Simulation summary

We ran LDA on CoPt2 (I4/mmm) (-1% biaxial strain in the (001) plane) and found that its DOS near E_F (about ±0.2 eV) is 0.966 states/eV per atom, its mean magnitude of the group velocity on the Fermi surface is 4.338 10⁵ m/s, its spin polarization near E_F is -34.21 % and its largest on-site spin moment is 1.873 μB.